r2SCAN-D4//ωB97X-D3(BJ) gives the gas-phase dissociation GaMe(OMe)2 → GaMe(OMe) + OCH3 (remark: not checked against measurements) an energy required to break the bond at T = 0 K of 3.60 eV.
PBE0-D3(BJ)//ωB97X-D3(BJ) gives the removal of one chlorine atom from an isolated CCl₄ molecule to leave CCl₃ (remark: not checked against measurements) an energy required to break the bond at T = 0 K of 2.77 eV.
B2GP-PLYP-D3(BJ)//ωB97X-D3(BJ) gives the gas-phase dissociation GeMe3(CH2Ph) → GeMe3 + CH2Ph (remark: not checked against measurements; spin-contaminated) an energy required to break the bond at T = 0 K of 3.15 eV.
ωB97M-V//ωB97X-D3(BJ) predicts that the gas-phase dissociation Rh(cod) → Rh + cod (cod: 1,5-cyclooctadiene) (remark: not checked against measurements; a ground state's spin is unsure; an atom's spin-orbit lowering may be too small) has an energy required to break the bond at T = 0 K of 2.75 eV.
r2SCAN-D4//ωB97X-D3(BJ) predicts that the gas-phase dissociation AuCl(NH3) → AuCl + NH3 (remark: not checked against measurements) has an energy required to break the bond at T = 0 K of 2.09 eV.
r2SCAN-D4//ωB97X-D3(BJ) predicts that the removal of one hydrogen atom from an isolated CH₂SH molecule to leave HSCH (parent molecule: sulfanylmethyl radical) (remark: not checked against measurements) has an energy required to break the bond at T = 0 K of 3.92 eV.
ωB97M-V//ωB97X-D3(BJ) predicts that the gas-phase dissociation Si(NEtMe)(OMe)3 → Si(NEtMe)(OMe)2 + OCH3 (remark: not checked against measurements) has an energy required to break the bond at T = 0 K of 5.30 eV.
PBE0-D3(BJ)//ωB97X-D3(BJ) gives the removal of one oxygen atom from an isolated RuOCl₂ molecule to leave RuCl₂ (remark: not checked against measurements; a ground state's spin is unsure) an energy required to break the bond at T = 0 K of 4.05 eV.
CCSD(T)//ωB97X-D3(BJ) gives the gas-phase dissociation NHiPr → MeCH=NH + CH3 (parent molecule: isopropylaminyl radical) (remark: not checked against measurements) an energy required to break the bond at T = 0 K of 0.66 eV.
PBE0-D3(BJ)//ωB97X-D3(BJ) gives the removal of one hydrogen atom from an isolated BH₂(NH₂) molecule to leave BH(NH₂) (remark: not checked against measurements) an energy required to break the bond at T = 0 K of 4.33 eV.
ωB97M-V//ωB97X-D3(BJ) gives the removal of one iodine atom from an isolated RuI₂(CO)₄ molecule to leave RuI(CO)₄ (remark: not checked against measurements) an energy required to break the bond at T = 0 K of 2.16 eV.
B2GP-PLYP-D3(BJ)//ωB97X-D3(BJ) predicts that the gas-phase dissociation MgMe(OH) → Mg(OH) + CH3 (remark: not checked against measurements) has an energy required to break the bond at T = 0 K of 2.65 eV.
PBE0-D3(BJ)//ωB97X-D3(BJ) predicts that the gas-phase dissociation dmamp → CH2NMe2 + Me2CO (parent molecule: 1-dimethylamino-2-methyl-2-propoxyl radical) (remark: not checked against measurements) has an energy required to break the bond at T = 0 K of -0.16 eV.
PBE0-D3(BJ)//ωB97X-D3(BJ) gives the gas-phase dissociation PH(iPr) → PH + iPr (remark: not checked against measurements) an energy required to break the bond at T = 0 K of 2.59 eV.
PBE0-D3(BJ)//ωB97X-D3(BJ) gives the gas-phase dissociation MoOCl(OiPr) → MoOCl + OiPr (remark: not checked against measurements) an energy required to break the bond at T = 0 K of 4.09 eV.
CCSD(T)//ωB97X-D3(BJ) gives the removal of one fluorine atom from an isolated GeF₃Br molecule to leave GeF₂Br (remark: not checked against measurements) an energy required to break the bond at T = 0 K of 5.32 eV.
r2SCAN-D4//ωB97X-D3(BJ) gives the removal of one fluorine atom from an isolated ZrHF molecule to leave ZrH (remark: not checked against measurements; a ground state's spin is unsure) an energy required to break the bond at T = 0 K of 6.69 eV.
CCSD(T)//ωB97X-D3(BJ) gives the Sb–H bond in gas-phase SbH (remark: not checked against measurements) an energy required to break the bond at T = 0 K of 2.41 eV.
r2SCAN-D4//ωB97X-D3(BJ) predicts that the gas-phase dissociation AlMe(NH3) → AlMe + NH3 (remark: not checked against measurements) has an energy required to break the bond at T = 0 K of 0.48 eV.
PBE0-D3(BJ)//ωB97X-D3(BJ) gives the removal of one chlorine atom from an isolated IrH₂Cl molecule to leave IrH₂ (remark: not checked against measurements) an energy required to break the bond at T = 0 K of 3.42 eV.
ωB97M-V//ωB97X-D3(BJ) predicts that the gas-phase dissociation SnMe3I → SnMe3 + I (remark: not checked against measurements) has an energy required to break the bond at T = 0 K of 2.99 eV.
r2SCAN-D4//ωB97X-D3(BJ) gives the gas-phase dissociation InMe(SiMe3) → InMe + SiMe3 (remark: not checked against measurements) an energy required to break the bond at T = 0 K of 1.09 eV.
ωB97M-V//ωB97X-D3(BJ) gives the gas-phase dissociation GaBr3(NHMe2) → GaBr2(NHMe2) + Br (remark: not checked against measurements) an energy required to break the bond at T = 0 K of 3.81 eV.
r2SCAN-D4//ωB97X-D3(BJ) predicts that the gas-phase dissociation FCO → CO + F (remark: not checked against measurements) has an energy required to break the bond at T = 0 K of 1.94 eV.
CCSD(T)//ωB97X-D3(BJ) gives the gas-phase dissociation SnH2(vinyl) → SnH(vinyl) + H (remark: not checked against measurements) an energy required to break the bond at T = 0 K of 1.91 eV.
ωB97M-V//ωB97X-D3(BJ) predicts that the gas-phase dissociation V(NH2)3 → V(NH2)2 + NH2 (remark: not checked against measurements) has an energy required to break the bond at T = 0 K of 3.40 eV.
r2SCAN-D4//ωB97X-D3(BJ) predicts that the reaction Zn(CF₃)(g) → Zn(g) + CF₃(g) (remark: not checked against measurements) has an energy required to break the bond at T = 0 K of 0.76 eV.
r2SCAN-D4//ωB97X-D3(BJ) predicts that the removal of one chlorine atom from an isolated InH₂Cl molecule to leave InH₂ (remark: not checked against measurements) has an energy required to break the bond at T = 0 K of 4.17 eV.
B2GP-PLYP-D3(BJ)//ωB97X-D3(BJ) predicts that the gas-phase dissociation Mo(acac) → Mo + acac (acac: acetylacetonato) (remark: not checked against measurements; a ground state's spin is unsure) has an energy required to break the bond at T = 0 K of 3.30 eV.
r2SCAN-D4//ωB97X-D3(BJ) predicts that the gas-phase dissociation Hdmae → NMe2 + CH2CH2OH (parent molecule: 2-dimethylaminoethanol) (remark: not checked against measurements) has an energy required to break the bond at T = 0 K of 2.99 eV.
ωB97M-V//ωB97X-D3(BJ) gives the gas-phase dissociation MoOCl(OEt) → MoO(OEt) + Cl (remark: not checked against measurements) an energy required to break the bond at T = 0 K of 4.36 eV.
B2GP-PLYP-D3(BJ)//ωB97X-D3(BJ) gives the gas-phase dissociation SiH2(NsBu2) → SiH2 + NsBu2 (remark: not checked against measurements) an energy required to break the bond at T = 0 K of 2.96 eV.